Relaxed structures from a DFT study of these cases:
- interstitial I in TiSi2 (Cmcm); I takes a site of Si and pushes that atom out
- a neutral Si vacancy in TiSi2 (Cmcm); the lowest of the inequivalent Si sites
- I trapped at a vacancy of Si in TiSi2 (Cmcm); the lowest of the inequivalent Si sites
- a neutral Ti vacancy in TiSi2 (Cmcm)
- I trapped at a vacancy of Ti in TiSi2 (Cmcm)
- I migration by the interstitial mechanism in TiSi2 (Cmcm); at rest I takes a site of Si and pushes that atom out

They can include metastable forms, forms that only their symmetry keeps from distorting, and reference structures, such as a clean host or a free molecule. Many lattices were held, and may come from another functional. Learned potentials proposed many of the starting structures, and made any amorphous part.

A supercell (1 I, 80 Si and 40 Ti atoms), relaxed in r2SCAN:
121
Lattice="-8.8213 6.7651 -7.1319 -8.8213 6.7651 7.1319 8.8213 6.7651 -7.1319" pbc="T T T"
Si -1.722 13.042 -11.588
Ti -3.565 12.125 -9.804
Ti 0.036 12.135 -9.751
Si -5.287 14.324 -9.8
Si -1.755 14.416 -9.752
Si -5.425 10.13 -9.658
Si 2.001 10.127 -9.603
Si -1.81 10.132 -9.471
Si -5.194 16.922 -8.119
Ti -1.767 8.136 -7.989
Ti -5.318 8.162 -8.004
Ti 1.789 8.151 -8.012
Ti 5.306 8.164 -8.022
Si -3.6 10.141 -7.955
Si 0.064 10.134 -7.984
Si -7.122 10.165 -7.968
Si -5.298 12.726 -8.027
Si -1.76 12.754 -8.03
Ti -7.032 14.916 -8.033
Ti -3.515 14.929 -8.025
Si 3.628 10.157 -7.928
Si -6.82 16.892 -6.444
Si -7.062 7.577 -6.258
Si 7.066 7.65 -6.295
Ti -8.788 18.9 -6.295
Si 0.006 7.549 -6.235
Si -3.537 7.551 -6.233
Si 3.535 7.559 -6.246
Si -1.758 10.143 -6.223
Si -8.84 10.165 -6.228
Si -5.319 10.151 -6.205
Si 1.789 10.152 -6.212
Ti -7.059 12.142 -6.236
Ti -3.523 12.126 -6.24
Ti 0.003 12.124 -6.244
Si -8.815 14.265 -6.25
Si -5.245 14.283 -6.249
Si -1.759 14.314 -6.235
Si -3.529 5.971 -4.457
Si -0.015 5.973 -4.457
Si 3.48 6.009 -4.457
Si -7.012 6.068 -4.458
Ti -8.81 8.202 -4.457
Ti -5.299 8.177 -4.457
Ti -1.764 8.159 -4.457
Ti 1.77 8.167 -4.457
Ti 5.3 8.185 -4.457
Si -3.521 10.141 -4.457
Si 0.005 10.142 -4.457
Si -10.571 10.182 -4.457
Si -7.071 10.166 -4.457
Si 3.544 10.154 -4.457
Si -8.822 12.737 -4.457
Si -5.25 12.7 -4.457
Si -1.755 12.736 -4.457
Ti -6.914 14.839 -4.458
Ti -3.503 14.921 -4.457
Ti -10.632 15.035 -4.458
I -8.511 16.871 -4.458
Si -5.231 16.905 -4.457
Si -11.006 17.595 -4.458
Si -3.507 3.372 -2.669
Si -0.025 3.381 -2.668
Ti -5.272 5.365 -2.663
Ti -1.775 5.376 -2.672
Ti 1.73 5.372 -2.659
Si 0.006 7.549 -2.679
Si -7.061 7.577 -2.656
Si -3.537 7.551 -2.681
Si -1.757 10.142 -2.691
Si -12.311 10.162 -2.708
Si -8.84 10.165 -2.686
Si -5.319 10.151 -2.709
Si 1.789 10.152 -2.703
Ti -14.102 12.138 -2.686
Ti -10.588 12.149 -2.675
Ti -7.059 12.142 -2.679
Ti -3.524 12.126 -2.675
Ti 0.003 12.124 -2.67
Si -12.372 14.342 -2.675
Si -8.816 14.266 -2.665
Si -5.246 14.283 -2.666
Si -1.759 14.315 -2.68
Si -3.601 10.141 -0.959
Ti -0.003 1.419 -0.904
Si -1.764 3.403 -0.889
Si -7.046 5.98 -0.886
Si -3.532 5.988 -0.884
Si -0.008 5.957 -0.902
Ti -1.767 8.136 -0.925
Ti -8.824 8.184 -0.88
Ti -5.318 8.162 -0.911
Si 0.064 10.134 -0.929
Si -10.585 10.168 -0.893
Si -7.122 10.165 -0.947
Si -15.868 12.745 -0.897
Si -8.829 12.722 -0.881
Si -5.298 12.727 -0.887
Si -12.354 12.753 -0.898
Si -1.761 12.754 -0.885
Si -1.811 10.132 0.556
Si -5.425 10.13 0.743
Si -3.49 3.396 0.925
Ti -5.28 5.373 0.904
Ti -1.766 5.384 0.893
Si -7.084 7.544 0.888
Si -3.55 7.577 0.893
Si -12.328 10.137 0.886
Si -8.847 10.146 0.886
Ti -14.092 12.131 0.88
Ti -10.597 12.141 0.89
Ti -7.091 12.138 0.876
Ti -3.565 12.125 0.889
Si -7.076 5.969 2.675
Si -3.532 6.006 2.675
Ti -5.378 8.109 2.674
Ti -8.834 8.168 2.674
Si -10.589 10.158 2.675
Si -7.131 10.165 2.675
Si -4.228 10.22 2.674
Si -7.084 7.544 4.461

A supercell (1 I, 80 Si and 40 Ti atoms), relaxed in r2SCAN:
121
Lattice="-8.8213 6.7651 -7.1319 -8.8213 6.7651 7.1319 8.8213 6.7651 -7.1319" pbc="T T T"
Si -1.757 12.745 -11.587
Si -5.293 10.15 -9.81
Si -1.772 10.148 -9.807
Ti -3.518 12.134 -9.809
Ti -0.014 12.157 -9.805
Si -5.293 14.315 -9.804
Si -1.75 14.321 -9.804
Si 1.424 10.141 -9.744
Si 3.528 9.369 -9.468
Ti -5.293 8.189 -8.055
Si -5.293 16.917 -8.074
Ti -1.76 8.176 -8.021
Ti 1.772 8.172 -7.959
Ti 5.285 8.171 -7.959
Si -7.058 10.156 -8.036
Si -3.527 10.156 -8.036
Si -5.293 12.703 -8.05
Si -1.759 12.744 -8.027
Ti -7.065 14.922 -8.037
Ti -3.521 14.922 -8.037
Si -0.062 10.165 -7.936
Si 3.529 10.217 -7.484
Si -7.247 16.929 -6.485
Si -7.057 7.585 -6.275
Si -3.528 7.586 -6.275
Si -5.293 10.132 -6.268
Ti -7.065 12.121 -6.261
Ti -3.52 12.121 -6.261
Ti -8.831 18.906 -6.263
Si 3.529 7.506 -6.202
Si -0.005 7.559 -6.226
Si 7.062 7.56 -6.226
Si -8.782 10.139 -6.213
Si -1.803 10.139 -6.213
Ti -0.029 12.142 -6.215
Si -5.292 14.218 -6.249
Si -8.818 14.317 -6.246
Si -1.768 14.318 -6.246
Si 1.661 10.158 -6.123
I -5.293 17.059 -4.754
Si -0.007 5.979 -4.455
Si -7.054 6.052 -4.476
Si -3.532 6.052 -4.477
Ti -8.798 8.158 -4.455
Ti -5.293 8.158 -4.467
Ti -1.788 8.158 -4.455
Si -7.029 10.136 -4.469
Si -3.557 10.136 -4.469
Si -5.293 12.549 -4.525
Si -8.808 12.75 -4.458
Si -1.777 12.75 -4.457
Ti -10.571 14.937 -4.46
Ti -7.069 14.934 -4.461
Ti -3.516 14.933 -4.459
Si -8.847 16.93 -4.52
Si 3.529 5.948 -4.434
Ti 1.749 8.16 -4.43
Ti 5.308 8.16 -4.43
Si -10.528 10.144 -4.411
Si -0.057 10.143 -4.411
Si 3.529 10.144 -4.405
Si 0.008 3.383 -2.675
Ti -1.75 5.392 -2.673
Ti 1.755 5.369 -2.677
Si -7.039 7.54 -2.654
Si -3.546 7.54 -2.654
Si -0.013 7.556 -2.673
Si -8.757 10.127 -2.694
Si -5.293 10.101 -2.666
Si -1.828 10.127 -2.694
Si -12.332 10.163 -2.681
Si 1.746 10.163 -2.681
Ti -10.544 12.136 -2.687
Ti -7.057 12.1 -2.672
Ti -3.529 12.1 -2.672
Ti -0.041 12.136 -2.687
Ti -14.114 12.153 -2.679
Si -5.293 13.94 -2.692
Si -8.808 14.318 -2.666
Si -1.776 14.318 -2.666
Si -12.334 14.368 -2.687
Si -3.187 3.377 -2.611
Ti -5.292 5.246 -2.575
Si -10.483 10.148 -0.982
Si -0.102 10.148 -0.982
Ti -0.004 1.41 -0.889
Si -7.06 5.971 -0.858
Si -3.524 5.971 -0.857
Si -0.005 5.979 -0.895
Ti -8.799 8.154 -0.892
Ti -5.292 8.15 -0.87
Ti -1.786 8.154 -0.892
Si -7.039 10.132 -0.877
Si -3.546 10.133 -0.877
Si -15.92 12.784 -0.944
Si -12.309 12.784 -0.944
Si -8.807 12.756 -0.883
Si -1.778 12.755 -0.882
Si -1.702 3.4 -0.804
Si -5.293 12.609 -0.811
Si -12.16 10.163 0.647
Ti -14.114 12.235 0.68
Ti -1.735 5.376 0.917
Si -7.07 7.566 0.908
Si -3.515 7.566 0.908
Si -8.797 10.134 0.875
Si -5.292 10.131 0.913
Si -1.788 10.134 0.875
Ti -10.575 12.141 0.869
Ti -7.068 12.117 0.915
Ti -3.517 12.117 0.915
Si -3.425 3.392 1.009
Ti -5.292 5.444 0.995
Si -10.56 10.164 2.612
Si -7.086 5.999 2.701
Si -3.499 5.999 2.701
Ti -8.835 8.171 2.671
Ti -5.292 8.167 2.679
Si -7.061 10.149 2.681
Si -3.524 10.149 2.681
Si -7.073 7.603 4.444

A supercell (1 I, 80 Si and 40 Ti atoms), relaxed in r2SCAN:
121
Lattice="-8.8213 6.7651 -7.1319 -8.8213 6.7651 7.1319 8.8213 6.7651 -7.1319" pbc="T T T"
Si -1.64 12.788 -11.702
Ti -3.386 12.112 -10.207
Si -1.755 10.138 -9.856
Si -5.293 10.175 -9.929
Si -1.751 14.307 -9.861
Si 1.754 10.18 -9.778
Ti -0.011 12.144 -9.809
Si -5.292 14.087 -9.767
Si -6.399 12.416 -8.087
Si -4.185 12.419 -8.088
Ti -7.078 14.973 -8.084
Ti -3.506 14.975 -8.085
Ti -5.292 8.243 -8.04
Ti -1.805 8.202 -8.023
Ti 1.758 8.164 -8.041
Ti 5.3 8.164 -8.041
Si 3.529 10.146 -8.024
Si -7.061 10.166 -8.028
Si -3.525 10.167 -8.03
Si -0.021 10.163 -8.022
Si -1.816 12.731 -8.036
Si -5.292 16.953 -8.041
Si -0.023 7.63 -6.272
Si 3.529 7.627 -6.273
Si 7.081 7.63 -6.272
Ti -8.762 18.913 -6.282
Si -7.032 7.557 -6.231
Si -3.552 7.558 -6.231
Si -8.826 10.138 -6.204
Si -1.76 10.138 -6.204
Si 1.754 10.147 -6.246
Ti -0.034 12.127 -6.235
Si -8.809 14.31 -6.211
Si -1.776 14.311 -6.211
Si -7.048 16.948 -6.229
Si -5.292 10.13 -6.142
I -5.292 14.194 -6.079
Ti -7.115 12.095 -5.859
Ti -3.472 12.095 -5.859
Si -0.124 6.023 -4.57
Si 3.529 6.005 -4.577
Ti -8.812 8.144 -4.455
Ti -1.773 8.144 -4.454
Ti 1.764 8.164 -4.482
Ti 5.293 8.164 -4.482
Si -10.594 10.149 -4.452
Si 0.009 10.149 -4.452
Si 3.529 10.143 -4.47
Ti -10.579 14.914 -4.471
Si -8.814 16.944 -4.463
Si -7.049 5.97 -4.448
Si -3.536 5.97 -4.448
Ti -5.293 8.126 -4.408
Si -7.083 10.046 -4.378
Si -3.502 10.046 -4.377
Si -8.901 12.78 -4.366
Si -1.685 12.779 -4.366
Ti -7.122 15.006 -4.351
Ti -3.463 15.006 -4.351
Si -5.292 16.983 -4.408
Si -5.293 12.156 -4.146
Ti 1.623 5.347 -3.074
Si -0.009 3.373 -2.724
Ti -5.293 5.389 -2.653
Ti -1.753 5.379 -2.677
Si -7.071 7.528 -2.652
Si -3.514 7.528 -2.652
Si -0.012 7.542 -2.728
Si -12.366 10.144 -2.699
Si 1.781 10.143 -2.698
Ti -14.114 12.148 -2.693
Si -5.293 14.205 -2.7
Si -12.367 14.33 -2.698
Si -3.518 3.415 -2.646
Si -8.855 10.129 -2.649
Si -5.293 10.093 -2.598
Si -1.73 10.129 -2.648
Ti -10.628 12.139 -2.648
Ti -7.128 12.11 -2.577
Ti -3.457 12.11 -2.577
Ti 0.043 12.138 -2.648
Si -8.872 14.353 -2.627
Si -1.713 14.352 -2.627
Ti 0.041 1.437 -0.891
Si -1.742 3.398 -0.89
Si -7.079 5.946 -0.882
Si -3.507 5.946 -0.883
Si 0.052 5.965 -0.903
Ti -8.868 8.144 -0.895
Ti -5.292 8.129 -0.883
Ti -1.717 8.144 -0.895
Si -7.089 10.112 -0.874
Si -3.496 10.111 -0.874
Si -10.613 10.152 -0.901
Si 0.029 10.152 -0.9
Si -15.843 12.771 -0.904
Si -12.384 12.771 -0.904
Si -8.873 12.761 -0.869
Si -1.712 12.761 -0.869
Si -5.293 12.752 -0.849
Ti -10.644 12.148 0.85
Si -3.518 3.382 0.885
Ti -5.293 5.357 0.886
Ti -1.73 5.362 0.896
Si -7.075 7.535 0.876
Si -3.51 7.535 0.877
Si -8.863 10.138 0.871
Si -5.293 10.131 0.854
Si -1.722 10.137 0.871
Si -12.358 10.183 0.903
Ti -7.084 12.121 0.861
Ti -3.502 12.121 0.861
Ti -14.114 12.16 0.893
Ti -5.293 8.125 2.63
Si -7.073 10.069 2.587
Si -3.512 10.069 2.587
Si -7.059 5.97 2.663
Si -3.527 5.97 2.663
Ti -8.828 8.149 2.661
Si -10.593 10.179 2.669
Si -7.039 7.565 4.434

A supercell (1 I, 80 Si and 40 Ti atoms), relaxed in r2SCAN:
121
Lattice="-8.8213 6.7651 -7.1319 -8.8213 6.7651 7.1319 8.8213 6.7651 -7.1319" pbc="T T T"
Si -1.739 12.704 -11.577
Si 1.764 9.933 -10.028
Si -5.291 10.15 -9.814
Si -1.818 10.084 -9.841
Ti -3.517 12.114 -9.806
Si -5.268 14.315 -9.805
Si -1.732 14.29 -9.82
Ti -0.037 11.969 -9.702
Ti -5.271 8.183 -8.052
Ti -1.821 8.101 -8.005
Ti 5.35 8.101 -8.005
Ti 1.764 8.206 -8.002
Si -0.268 10.008 -8.012
Si 3.796 10.008 -8.012
Si -3.544 10.15 -8.025
Si -7.057 10.195 -8.044
Si 1.764 11.021 -8.022
Si -5.276 12.739 -8.037
Si -1.775 12.748 -8.014
Ti -7.057 14.899 -8.04
Ti -3.499 14.917 -8.038
Si -5.285 16.883 -8.032
Si -7.057 8.119 -6.37
Ti 0.044 12.099 -6.294
Ti -7.057 12.174 -6.269
Si -8.849 14.321 -6.266
Si -5.265 14.321 -6.266
Si -7.057 16.836 -6.275
Ti -8.855 18.805 -6.282
Si -3.561 7.521 -6.22
Si 7.09 7.521 -6.22
Si -0.018 7.551 -6.22
Si 3.547 7.551 -6.22
Si -1.804 10.138 -6.191
Si -8.836 10.204 -6.247
Si -5.278 10.204 -6.247
Ti -3.519 12.143 -6.238
Si -1.75 14.31 -6.236
Si 1.764 10.047 -5.98
Ti -8.788 8.284 -4.469
Ti -5.327 8.283 -4.47
Si -7.057 10.292 -4.486
Si -1.726 12.719 -4.469
Si -8.838 12.754 -4.467
Si -5.276 12.755 -4.467
Ti -7.057 14.838 -4.509
Ti -10.61 14.897 -4.466
Ti -3.505 14.897 -4.467
Si -8.866 16.829 -4.495
Si -5.249 16.828 -4.495
Si -3.553 5.938 -4.445
Si -0.018 5.972 -4.449
Si 3.547 5.972 -4.449
I -7.057 6.081 -4.406
Ti 1.764 8.131 -4.416
Ti -1.798 8.169 -4.447
Ti 5.326 8.169 -4.447
Si -0.043 10.148 -4.409
Si 3.572 10.148 -4.409
Si -10.586 10.182 -4.441
Si -3.528 10.182 -4.441
Si -3.474 3.319 -2.709
Si -0.002 3.385 -2.682
Ti -1.775 5.349 -2.675
Ti 1.764 5.379 -2.683
Si -3.561 7.525 -2.689
Si -0.025 7.55 -2.673
Si -12.331 10.156 -2.655
Si -1.784 10.156 -2.655
Si -8.851 10.257 -2.678
Si -5.263 10.256 -2.678
Ti -10.601 12.165 -2.678
Ti -7.057 12.192 -2.665
Ti -3.513 12.165 -2.679
Si -12.369 14.296 -2.689
Si -8.84 14.323 -2.671
Si -5.274 14.323 -2.671
Si -1.745 14.296 -2.69
Ti -5.256 5.204 -2.571
Si -7.057 8.427 -2.611
Si 1.764 10.145 -2.649
Ti -14.128 12.132 -2.65
Ti 0.013 12.132 -2.649
Si -7.057 6.488 -1.082
Ti -0.022 1.418 -0.92
Si -1.749 3.385 -0.893
Si -3.518 5.983 -0.883
Si -0.016 5.974 -0.905
Ti -8.856 8.244 -0.881
Ti -5.258 8.244 -0.88
Ti -1.794 8.152 -0.906
Si -0.007 10.118 -0.9
Si -10.586 10.179 -0.889
Si -3.527 10.179 -0.889
Si -7.057 10.266 -0.86
Si -12.361 12.735 -0.894
Si -1.754 12.735 -0.895
Si -8.83 12.763 -0.879
Si -5.284 12.763 -0.879
Si -15.879 12.862 -0.814
Ti -5.337 5.334 0.837
Si -3.488 3.373 0.941
Ti -1.774 5.379 0.894
Si -3.543 7.544 0.896
Si -7.057 7.61 0.935
Si -12.33 10.116 0.873
Si -1.784 10.116 0.873
Si -8.822 10.177 0.9
Si -5.292 10.177 0.9
Ti -14.079 12.04 0.85
Ti -10.595 12.13 0.896
Ti -3.519 12.13 0.896
Ti -7.057 12.165 0.911
Si -7.057 5.971 2.671
Si -3.567 5.953 2.663
Ti -8.819 8.167 2.672
Ti -5.296 8.167 2.672
Si -10.572 10.144 2.656
Si -3.542 10.144 2.656
Si -7.057 10.164 2.677
Si -7.057 7.545 4.444

A supercell (1 I, 79 Si and 40 Ti atoms), relaxed in r2SCAN:
120
Lattice="-8.8213 6.7651 -7.1319 -8.8213 6.7651 7.1319 8.8213 6.7651 -7.1319" pbc="T T T"
Si -1.765 12.735 -11.581
Si -5.295 10.143 -9.806
Si -1.763 10.143 -9.806
Si 1.77 10.142 -9.806
Ti -3.529 12.127 -9.806
Ti 0.002 12.131 -9.806
Si -5.288 14.319 -9.806
Si -1.77 14.319 -9.806
Ti 5.292 8.15 -7.974
Ti -5.299 8.159 -8.029
Ti -1.759 8.159 -8.029
Ti 1.761 8.158 -8.018
Si -3.529 10.146 -8.028
Si -7.053 10.153 -8.025
Si -0.005 10.152 -8.025
Si -5.293 12.735 -8.032
Si -1.765 12.735 -8.032
Ti -7.063 14.928 -8.032
Ti -3.529 14.928 -8.021
Si -5.293 16.914 -8.033
Si 3.375 10.15 -7.861
Si -3.529 7.586 -6.263
Ti -3.529 12.115 -6.256
Si -7.119 16.908 -6.303
Si 3.524 7.538 -6.231
Si 7.061 7.538 -6.231
Si -7.06 7.557 -6.243
Si 0.002 7.557 -6.242
Si -8.76 10.143 -6.177
Si -5.291 10.139 -6.248
Si -1.766 10.139 -6.248
Si 1.702 10.143 -6.177
Ti -7.048 12.129 -6.24
Ti -0.01 12.129 -6.24
Si -8.819 14.322 -6.238
Si -5.297 14.304 -6.249
Si -1.76 14.303 -6.249
Ti -8.831 18.894 -6.241
Si -5.446 16.915 -4.62
Si -7.067 5.992 -4.459
Si 0.008 5.992 -4.459
Si -3.529 6.057 -4.474
Ti -5.293 8.162 -4.459
Ti -1.765 8.162 -4.459
Ti 5.293 8.163 -4.46
Si -3.529 10.149 -4.468
Si -8.815 12.742 -4.457
Si -5.287 12.71 -4.476
Si -1.771 12.71 -4.476
Ti -10.58 14.924 -4.452
Ti -7.061 14.923 -4.463
Ti -3.528 14.915 -4.506
Si -8.827 16.918 -4.456
Si 3.528 5.97 -4.448
Ti -8.816 8.162 -4.449
Ti 1.759 8.162 -4.449
Si -10.586 10.149 -4.448
Si -7.03 10.149 -4.433
Si -0.027 10.149 -4.433
Si 3.528 10.149 -4.448
I -3.529 3.373 -2.674
Si -0.006 3.377 -2.674
Ti -5.329 5.386 -2.675
Ti -1.729 5.386 -2.675
Ti 1.761 5.366 -2.674
Si -7.07 7.574 -2.675
Si -3.529 7.597 -2.674
Si 0.012 7.574 -2.674
Si -12.35 10.148 -2.674
Si -8.821 10.148 -2.674
Si -5.273 10.138 -2.674
Si -1.785 10.138 -2.674
Si 1.763 10.148 -2.674
Ti -14.117 12.134 -2.674
Ti -10.584 12.134 -2.674
Ti -7.048 12.127 -2.674
Ti -3.529 12.117 -2.674
Ti -0.01 12.127 -2.674
Si -5.311 14.232 -2.675
Si -1.747 14.232 -2.674
Si -12.35 14.318 -2.674
Si -8.818 14.318 -2.674
Ti 0.003 1.393 -0.886
Si -7.066 5.992 -0.89
Si 0.008 5.992 -0.889
Si -3.529 6.056 -0.875
Ti -8.816 8.162 -0.9
Ti -5.293 8.162 -0.89
Ti -1.765 8.162 -0.89
Si -10.586 10.149 -0.901
Si -7.03 10.149 -0.916
Si -3.529 10.149 -0.881
Si -0.028 10.149 -0.916
Si -15.886 12.742 -0.892
Si -12.35 12.743 -0.893
Si -8.815 12.742 -0.892
Si -5.287 12.71 -0.872
Si -1.771 12.71 -0.872
Si -1.611 3.385 -0.729
Si -8.76 10.143 0.829
Si -3.529 3.388 0.891
Ti -5.3 5.374 0.9
Ti -1.758 5.374 0.9
Si -7.06 7.557 0.894
Si -3.529 7.586 0.914
Si -5.291 10.139 0.899
Si -1.766 10.139 0.899
Si -12.35 10.153 0.893
Ti -14.122 12.139 0.884
Ti -10.579 12.139 0.884
Ti -7.048 12.129 0.891
Ti -3.529 12.115 0.907
Si -10.433 10.15 2.512
Si -7.064 5.977 2.675
Si -3.529 5.978 2.677
Ti -8.818 8.158 2.669
Ti -5.299 8.159 2.68
Si -3.529 10.146 2.68
Si -7.052 10.152 2.676
Si -7.061 7.553 4.458

A supercell (1 I, 80 Si and 39 Ti atoms), relaxed in r2SCAN:
120
Lattice="-8.8213 6.7651 -7.1319 -8.8213 6.7651 7.1319 8.8213 6.7651 -7.1319" pbc="T T T"
Si -1.763 12.745 -11.59
Si 1.469 9.905 -9.808
Si -5.292 10.146 -9.806
Si -1.771 10.138 -9.806
Ti -3.523 12.129 -9.806
Ti -0.024 12.124 -9.806
Si -5.292 14.312 -9.806
Si -1.756 14.316 -9.806
Ti 1.738 8.126 -7.993
Ti 5.32 8.125 -7.993
Ti -5.293 8.167 -8.027
Ti -1.77 8.166 -8.023
Si -7.052 10.157 -8.025
Si -3.532 10.157 -8.025
Si -0.04 10.171 -7.961
Si -5.292 12.721 -8.036
Si -1.763 12.745 -8.022
Ti -7.067 14.923 -8.039
Ti -3.517 14.923 -8.038
Si -5.292 16.903 -8.035
Si 3.529 9.918 -7.71
Si -7.066 7.58 -6.259
Si -3.519 7.581 -6.26
Si -5.293 14.29 -6.26
Si -7.117 16.924 -6.295
Ti -8.836 18.911 -6.258
Si 3.529 7.521 -6.22
Si -0.012 7.552 -6.234
Si 7.07 7.552 -6.234
Si -8.796 10.147 -6.223
Si -5.292 10.148 -6.239
Si -1.789 10.147 -6.223
Si 1.703 10.16 -6.184
Ti -7.053 12.139 -6.244
Ti -3.531 12.139 -6.244
Ti -0.014 12.146 -6.222
Si -8.833 14.318 -6.246
Si -1.752 14.318 -6.246
Si -5.293 16.697 -4.759
Si -7.076 6.048 -4.484
Si -3.508 6.049 -4.485
Si -0.001 5.98 -4.459
Ti -8.827 8.181 -4.456
Ti -5.292 8.181 -4.476
Ti -1.757 8.182 -4.456
Si -7.048 10.159 -4.453
Si -3.536 10.159 -4.453
Si -8.82 12.732 -4.46
Si -5.292 12.727 -4.457
Si -1.765 12.732 -4.46
Ti -10.591 14.931 -4.458
Ti -7.081 14.894 -4.487
Ti -3.503 14.893 -4.488
Si -8.863 16.936 -4.52
Si 3.529 5.955 -4.443
Ti 1.754 8.158 -4.442
Ti 5.304 8.158 -4.442
Si 3.529 10.139 -4.445
Si -10.562 10.15 -4.431
Si -0.023 10.15 -4.431
Si -3.23 3.137 -2.676
Si 0.007 3.373 -2.674
I -5.289 4.667 -2.659
Ti -1.739 5.359 -2.675
Ti 1.759 5.364 -2.674
Si -7.059 7.559 -2.675
Si -3.525 7.56 -2.675
Si -0.007 7.55 -2.674
Si -12.348 10.149 -2.674
Si -5.292 10.143 -2.674
Si 1.764 10.149 -2.674
Si -8.806 10.154 -2.674
Si -1.779 10.154 -2.674
Ti -14.114 12.135 -2.674
Ti -10.583 12.14 -2.674
Ti -7.053 12.139 -2.674
Ti -3.532 12.139 -2.674
Ti -0.002 12.14 -2.674
Si -12.352 14.328 -2.674
Si -8.84 14.288 -2.674
Si -5.292 14.311 -2.674
Si -1.745 14.287 -2.674
Ti 0.007 1.401 -0.89
Si 0 5.98 -0.89
Si -7.078 6.054 -0.862
Si -3.506 6.055 -0.862
Ti -8.828 8.182 -0.893
Ti -5.292 8.182 -0.871
Ti -1.757 8.182 -0.893
Si -10.563 10.15 -0.917
Si -7.048 10.159 -0.896
Si -3.537 10.159 -0.896
Si -0.022 10.15 -0.916
Si -8.82 12.732 -0.889
Si -5.292 12.726 -0.892
Si -1.765 12.731 -0.888
Si -15.881 12.754 -0.898
Si -12.347 12.754 -0.898
Si -1.723 3.406 -0.829
Si -12.29 10.159 0.837
Si -3.466 3.395 0.947
Ti -5.293 5.355 0.929
Ti -1.749 5.38 0.91
Si -7.066 7.584 0.913
Si -3.518 7.585 0.913
Si -8.796 10.148 0.874
Si -5.293 10.148 0.891
Si -1.789 10.148 0.874
Ti -14.114 12.12 0.855
Ti -10.571 12.146 0.874
Ti -7.054 12.139 0.896
Ti -3.531 12.139 0.896
Si -10.543 10.171 2.611
Si -7.06 5.99 2.681
Si -3.525 5.99 2.681
Ti -8.815 8.166 2.674
Ti -5.293 8.167 2.679
Si -7.053 10.157 2.677
Si -3.532 10.157 2.677
Si -7.054 7.563 4.458

A supercell (1 I, 80 Si and 39 Ti atoms), relaxed in r2SCAN:
120
Lattice="-8.8213 6.7651 -7.1319 -8.8213 6.7651 7.1319 8.8213 6.7651 -7.1319" pbc="T T T"
Si -1.771 12.742 -11.59
Si -5.297 10.135 -9.807
Si -1.772 10.135 -9.807
Si 1.779 10.211 -9.807
Ti -3.528 12.122 -9.806
Ti -0.03 12.126 -9.807
Si -5.287 14.307 -9.807
Si -1.772 14.319 -9.807
Ti 5.293 8.144 -7.986
Ti -5.302 8.153 -8.015
Ti -1.764 8.156 -8.027
Ti 1.769 8.172 -8.022
Si -7.054 10.148 -8.021
Si -3.533 10.143 -8.024
Si -0.012 10.152 -8.031
Si -5.295 12.73 -8.028
Si -1.771 12.742 -8.023
Ti -7.062 14.922 -8.039
Ti -3.529 14.923 -8.024
Si -5.291 16.902 -8.035
Si 3.364 10.189 -7.849
Si -3.526 7.571 -6.251
Si -1.765 10.145 -6.252
Ti -3.533 12.119 -6.253
Si -7.124 16.899 -6.317
Si -7.06 7.508 -6.213
Si 3.525 7.55 -6.231
Si 7.056 7.548 -6.239
Si 0.011 7.564 -6.25
Si -8.77 10.144 -6.188
Si -5.293 10.134 -6.239
Si 1.697 10.133 -6.164
Ti -7.048 12.132 -6.235
Ti -0.013 12.132 -6.236
Si -8.81 14.33 -6.232
Si -5.296 14.315 -6.25
Si -1.765 14.313 -6.243
Ti -8.834 18.898 -6.245
Si -5.457 16.955 -4.633
Si 0.012 5.995 -4.466
Si 3.526 5.965 -4.453
Ti -8.83 8.168 -4.462
Ti -1.747 8.18 -4.477
Ti 5.292 8.158 -4.457
Si -10.589 10.151 -4.455
Si -3.522 10.162 -4.471
Si -8.815 12.75 -4.454
Si -5.289 12.721 -4.476
Si -1.771 12.715 -4.475
Ti -10.585 14.921 -4.455
Ti -7.052 14.937 -4.46
Ti -3.527 14.91 -4.495
Si -8.833 16.918 -4.451
Si -7.02 5.891 -4.417
Si -3.538 6.049 -4.446
Ti -5.295 8.172 -4.447
Ti 1.76 8.157 -4.442
Si 3.53 10.137 -4.447
Si -7.043 10.157 -4.437
Si -0.024 10.154 -4.435
I -3.595 3.431 -2.674
Si -0.006 3.366 -2.675
Ti -1.708 5.38 -2.675
Ti 1.756 5.36 -2.675
Si -5.267 6.031 -2.676
Si -7.138 7.621 -2.675
Si 0.011 7.569 -2.675
Si -3.446 7.731 -2.675
Si -12.348 10.146 -2.675
Si -8.829 10.15 -2.675
Si 1.763 10.145 -2.674
Si -5.277 10.16 -2.675
Si -1.774 10.152 -2.675
Ti -14.116 12.128 -2.675
Ti -10.581 12.138 -2.675
Ti -7.051 12.132 -2.675
Ti -3.531 12.122 -2.675
Ti -0.011 12.134 -2.675
Si -5.312 14.239 -2.675
Si -1.741 14.244 -2.675
Si -12.355 14.326 -2.675
Si -8.815 14.343 -2.675
Ti 0.009 1.385 -0.878
Si -7.019 5.89 -0.933
Si -3.539 6.049 -0.904
Si 0.012 5.995 -0.883
Ti -8.83 8.168 -0.888
Ti -5.295 8.172 -0.902
Ti -1.747 8.18 -0.873
Si -10.589 10.151 -0.895
Si -7.043 10.157 -0.912
Si -3.522 10.162 -0.878
Si -0.024 10.154 -0.915
Si -15.893 12.747 -0.902
Si -12.34 12.75 -0.9
Si -8.815 12.75 -0.896
Si -5.289 12.721 -0.874
Si -1.771 12.715 -0.874
Si -1.624 3.379 -0.756
Si -8.771 10.144 0.839
Ti -14.118 12.133 0.846
Si -3.529 3.385 0.89
Ti -5.296 5.368 0.936
Ti -1.754 5.377 0.899
Si -7.06 7.507 0.863
Si -3.526 7.571 0.902
Si -12.35 10.15 0.893
Si -5.293 10.134 0.889
Si -1.765 10.145 0.902
Ti -10.575 12.143 0.883
Ti -7.048 12.132 0.886
Ti -3.533 12.119 0.903
Si -10.445 10.144 2.538
Si -7.071 5.982 2.684
Si -3.519 5.984 2.682
Ti -8.813 8.151 2.661
Ti -5.302 8.153 2.666
Si -7.054 10.148 2.671
Si -3.532 10.143 2.674
Si -7.059 7.564 4.457
